Calculated properties

When ordered Cd0.4Zn0.6S0.6Se0.4 (space group R3m) is calculated with PET-OMat-S (machine-learned potential), the mean atomic volume is 23.9 Å3/atom.
We ran PBEsol on MnHfBr6 (space group R-3) and found that its mean atomic volume is 27.6 Å3/atom.
We ran HSE06 on TaNb3AsBi3 (space group Pmm2) and found that its mean atomic volume is 21.2 Å3/atom.
We ran HSE06 on Co3IrSb4TeSe3 (space group R3) and found that its mean atomic volume is 18.9 Å3/atom.